Task: estimate the r²SCAN+rVV10 result for B2 HoRh(111) grown on α-B6O(0001).
Answer: shortest nearest-neighbour distance across the interface 2.17 Å and interfacial dipole energy -1.00 eV

Task: estimate the r²SCAN+rVV10 with HSE06 band edges result for the interface between Nb(110) and MgO(110).
Answer: n-type SBH 2.46 eV

Task: estimate the DFT (r2SCAN) result for chlorine at an interfacial interstitial position in the WSi2(110)/Si(111) contact (1.95×10¹⁴ atoms/cm²) (remark: another sort of site lies lower; the contact is strongly strained; a lone dopant may differ; an idealized interface; this method failed its lab check).
Answer: energy to move the dopant from the silicon interior to the WSi2 interior 7.30 eV

Task: estimate the a dielectric-dependent hybrid + spin-orbit coupling result for the BaTi0.5Sn0.5O3–LaScO3 heterointerface, strained to BaTi0.5Sn0.5O3 (001) (remark: this method failed a lab check: barrier for electrons).
Answer: CBM of the second layer relative to the first layer 1.557 eV

Task: estimate the r²SCAN+rVV10 with HSE06 band edges result for cubic ScN(100)/fluorite CaF2(111).
Answer: VBM of the film relative to the substrate 5.68 eV and CBM of the film relative to the substrate -2.89 eV

Task: estimate the DFT (r2SCAN) result for the α-Ga2O3(0001)/Hf interface.
Answer: interfacial energy σ -4.54 J/m2

Task: estimate the r²SCAN with HSE06 band edges result for a crystalline ZrAlC2 gate electrode on amorphous Al2O3, with 7 interfacial O atoms per nm² (remark: a learned potential made the glass; doubtful).
Answer: p-type SBH 3.482 eV

Task: estimate the r²SCAN+rVV10 with HSE06 band edges result for Fm-3m ErSb(100) on P-4m2 InGaP2(100) [zincblende (110)] (remark: this method failed a lab check: a barrier's change between two metals on one substrate; 4f levels left out).
Answer: n-type SBH 1.00 eV and p-type SBH 0.78 eV

Task: estimate the r²SCAN+rVV10 result for 1L-ZrNBr/1L-PtSSe.
Answer: E_b 13.65 meV/Å^2, interfacial distance 3.528 Å and interface dipole potential step -0.099 eV

Task: estimate the r²SCAN+rVV10 result for cubic CuI(110) grown on SiC(110) (F-43m).
Answer: ideal work of separation (W_sep) 1.12 J/m2, shortest nearest-neighbour distance across the interface 1.94 Å and interfacial dipole energy -0.80 eV

Task: estimate the r²SCAN with HSE06 band edges result for the CdS(0001)/ZrC interface (remark: this method failed a lab check: a barrier's change between two contacts on one III–V crystal; this method failed a lab check: a barrier's change between two nitrides or other such compounds on Si or Ge).
Answer: n-type SBH 0.05 eV and p-type SBH 2.11 eV

Q: What does r²SCAN+rVV10 with dielectric-dependent hybrid r²SCAN band edges give for I-42d ZnSnSb2(110) on I-42d CuInTe2(110) (remark: not checked against measurements)?
A: The VBM of the film relative to the substrate is 0.35 eV and the CBM of the film relative to the substrate is -0.11 eV.

Task: estimate the r²SCAN+rVV10 result for bcc Mo(110) grown on perovskite SrBiO3(10-1).
Answer: shortest nearest-neighbour distance across the interface 2.02 Å and interfacial dipole energy 1.22 eV

Q: What does DFT (r2SCAN) give for the Si(110)/ErSi interface, with Pt segregation?
A: The interfacial energy σ is 0.41 J/m2.

Q: What does hybrid DFT (HSE06) give for cubic CuI(110)/tetragonal AlInAs2(112) [zincblende (110)], coincidence cell 2 (remark: not checked against measurements)?
A: The VBM of the film relative to the substrate is -0.11 eV and the CBM of the film relative to the substrate is 1.02 eV.

Q: What does r²SCAN+rVV10 give for hexagonal Nb5N6(0001) grown on orthorhombic GeF2(101) (remark: this method failed a lab check: work of separation)?
A: The ideal work of separation (W_sep) is 1.75 J/m2.

Task: estimate the r²SCAN with HSE06 band edges result for the 3C-SiC(001)/PdCu interface (remark: this method failed its lab check).
Answer: n-type SBH 0.85 eV and p-type SBH 1.37 eV

Task: estimate the r²SCAN+rVV10 result for Pm-3m HoHg(100) on Fm-3m VN(100).
Answer: ideal work of separation (W_sep) 2.70 J/m2, shortest nearest-neighbour distance across the interface 2.23 Å and contact potential across the interface -0.23 eV

Task: estimate the DFT (r2SCAN) result for Sn in place of Ga or In at the interface of In0.5Ga0.5P on GaAs(001) (0.78×10¹⁴ per cm²).
Answer: dopant energy at the interface relative to that in bulk GaAs -0.04 eV and dopant energy at the interface relative to that in bulk In0.5Ga0.5P -0.12 eV

Q: What does r²SCAN+rVV10 give for the interface between Cu(001) and B-terminated ScB2(0001)?
A: The separation work is 4.24 J/m2, the W_ad (capped at 2γ_metal) is 4.04 J/m2, the contact angle is 0 degrees and the film–substrate separation is 1.76 Å.

Q: What does r²SCAN+rVV10 give for I4/m Hf5Te4(100) on P21/m HfSe3(001)?
A: The shortest nearest-neighbour distance across the interface is 2.64 Å and the interfacial dipole energy is -1.67 eV.

Q: What does DFT (r2SCAN) give for C49-TiSi2 on Si(110), with segregated Ba?
A: The interfacial energy σ is 1.15 J/m2.

Q: What does r²SCAN+rVV10 with HSE06 band edges give for antifluorite Li2O(111) covered by tetragonal Sn(100) (remark: this method failed a lab check: a barrier's change between two metals on one substrate)?
A: The n-type SBH is 4.50 eV and the p-type SBH is 2.17 eV.

Task: estimate the r²SCAN+rVV10 result for I4/mcm BaTe2(100) on Fm-3m SrO(100).
Answer: ideal work of separation (W_sep) 0.40 J/m2, shortest nearest-neighbour distance across the interface 2.26 Å and interfacial dipole energy 1.58 eV

Q: What does r²SCAN+rVV10 give for P-421m BaS3(100) on P42/mnm ZnF2(110)?
A: The ideal work of separation (W_sep) is 1.09 J/m2, the shortest nearest-neighbour distance across the interface is 2.36 Å and the interfacial dipole energy is -0.93 eV.

Task: estimate the r²SCAN+rVV10 with HSE06 band edges result for F-43m CuI(110) on Pn-3m Cu2O(110).
Answer: VBM of the film relative to the substrate 0.66 eV and CBM of the film relative to the substrate 1.26 eV

Q: What does a dielectric-dependent hybrid + spin-orbit coupling give for KNbO3/Ba0.5Pb0.5TiO3 on KNbO3(001)?
A: The VBM of the first layer relative to the second layer is -0.678 eV, the computed E_g(first layer) is 2.889 eV and the computed E_g(second layer) is 2.592 eV.

Task: estimate the r²SCAN+rVV10 result for cubic ZrB12(111) grown on triclinic CaGe2O5(010) (remark: this method failed a lab check: work of separation).
Answer: ideal work of separation (W_sep) 1.67 J/m2

Q: What does r²SCAN+rVV10 give for Pt(001) on Si2N2O(010) (sinoite structure)?
A: The film–substrate separation is 1.60 Å.

Task: estimate the DFT (r2SCAN) result for Pt3Te4 on 4H-SiC(000-1).
Answer: interfacial energy σ 0.78 J/m2

Task: estimate the r²SCAN with hybrid band edges result for an amorphous Si0.8Be0.2O1.8 gate dielectric on Si (remark: a learned potential made the glass; this method failed its lab check).
Answer: conduction-edge offset (insulator relative to the semiconductor) 3.11 eV and valence-edge offset (hole barrier) 5.065 eV

Task: estimate the r²SCAN+rVV10 result for chalcopyrite CuAlTe2(103) grown on tetragonal AgGaSe2(103).
Answer: ideal work of adhesion 1.33 J/m2, smallest atom-to-atom distance between the two slabs 2.40 Å and dipole at the interface -0.24 eV